Simulation summary

Task: estimate the DFT-PBEsol result for the (11-20) surface of Cd2Zn3STe4 (R3m) (8.6 Å film).
Answer: surface energy per unit area 0.2 J m⁻²